First-principles data

[r2SCAN+U] La₂FeAlO₆ in R3̄, #148: formation energy per atom = -3.26 eV/atom